Simulation summary

Compound	Case	Method	Remark	Disproportionation energy U_eff for 2 D^q → D^(q+1) + D^(q−1), q = 0 [eV]
Sc on Hf's site near the interface of monoclinic HfO2(001) on amorphous SiO2	1.1 Å into the monoclinic HfO2 from interface 2, at a site bonded to 7 O	TASK	one site in one model; involves a charge at which the stack's own anions bond to each other; the same calculation in HSE06 missed its lab check	0.26